First-principles data

(11-20)-oriented Y2ScN3 surface [No. 164], 5.0 Å slab
functional: HSE06
theoretical bandgap: 0.8 eV

La2YNi2B2N3 [I4/mmm], (100) surface, 5.5 Å film
functional: HISS
theoretical bandgap: 0.0 eV

CaInO2Cl [C2/m], (100) surface, 5.4 Å film
functional: HSE06
theoretical bandgap: 2.8 eV

OsOCl2 [No. 71], 2D slab, 3L
functional: HSE06+D3(BJ)
theoretical bandgap: 0.0 eV

Hf4InC2Sb, (11-20) film, about 8 Å thick (on the ordered crystal's own axes)
functional: HSE06
theoretical bandgap: 0.0 eV

(11-20)-oriented PdNi surface [No. 156], 5.3 Å slab
functional: HSE06
theoretical bandgap: 0.0 eV

(110)-oriented Ca3Mg2Ag surface [No. 123], 5.2 Å slab
functional: LDA
theoretical bandgap: 0.0 eV

(110)-oriented Ti2FeIn surface [No. 123], 8.2 Å slab
functional: MS-B86bl
theoretical bandgap: 0.0 eV

ordered Cs0.5K0.5CdP [No. 164]
functional: HLE17
theoretical bandgap: 0.8 eV

Hf2PtSe4Te2 [No. 8], 2D slab, number of layers: 1
functional: HISS
theoretical bandgap: 1.0 eV

Cs2GeBr3Cl2I [No. 8]
functional: HSE06
theoretical bandgap: 1.9 eV

Ba2Sr4Te5S [No. 2]
functional: r2SCAN
theoretical bandgap: 2.1 eV

YPt2Pd3 [R-3m], (0001) surface, 21.1 Å film
functional: r2SCAN+SOC
theoretical bandgap: 0.0 eV

(100)-oriented Au4GaSnSb2 surface [No. 139], 5.6 Å slab
functional: PBEsol
theoretical bandgap: 0.0 eV

Sc4ZrNi5 [P4/mmm], (101) surface, 6.1 Å film
functional: r2SCAN
theoretical bandgap: 0.0 eV

(110)-oriented CoCr2Se4 surface [No. 12], 10.2 Å slab
functional: HSE06
theoretical bandgap: 0.0 eV

(110)-oriented Co8Al surface [No. 139], 10.5 Å slab
functional: HSE06
theoretical bandgap: 0.0 eV

(100)-oriented ordered Mg0.2Zn0.8Se surface [No. 82], 9.0 Å slab
functional: HSEsol
theoretical bandgap: 2.2 eV

BaMgAl2 [No. 12]
functional: AM05
theoretical bandgap: 0.0 eV

CdSe [No. 59]
functional: HISS
theoretical bandgap: 1.9 eV
measured: CdSe (phase not stated): band gap 1.8 eV (bulk value)

(100)-oriented LuCo2Ge2 surface [No. 139], 5.8 Å slab
functional: PBEsol
theoretical bandgap: 0.0 eV

(110)-oriented ordered PbS0.25Se0.5Te0.25 surface [No. 123], 6.2 Å slab
functional: r2SCAN+rVV10
theoretical bandgap: 1.3 eV

Ca4Sb2N, slab model of the (100) surface, about 10 Å thick, orientation given in the ordered crystal's axes, with barium in place of the outermost calcium
functional: r2SCAN
theoretical bandgap: 0.0 eV

(100)-oriented KNa2CrO4 surface [No. 121], 11.5 Å slab
functional: PBEsol
theoretical bandgap: 0.0 eV